Simulation summary

According to r2SCAN meta-GGA, K on Ta's site in amorphous Ta4N5 (mean over sites) (remark: not checked against measurements; a learned potential made the glass; only 1 site gave a value; sites were chosen for an easy hop of the host's atom) has a barrier to hop into a neighbouring Ta vacancy of 3.20 eV. At the HSE06 hybrid DFT level, fluorine incorporated on the oxygen sublattice in IGZO (space group #10) (ordered cation distribution, stable (not metastable) configuration for each charge state) (remark: not checked against measurements) shows a change in formation energy at a hydrostatic volume change of -1.5% (charge +1, Fermi level at the valence band top) of 69 meV, a change in formation energy at a hydrostatic volume change of +1.5% (charge +1, Fermi level at the valence band top) of -72 meV, a change in formation energy at -2% biaxial strain in the (001) plane (charge +1, Fermi level at the valence band top) of -104 meV, a change in formation energy at +2% biaxial strain in the (001) plane (charge +1, Fermi level at the valence band top) of 87 meV, a change in formation energy at -1% strain under uniaxial stress along [100] (charge +1, Fermi level at the valence band top) of -8 meV and a change in formation energy at +1% strain under uniaxial stress along [100] (charge +1, Fermi level at the valence band top) of 7 meV.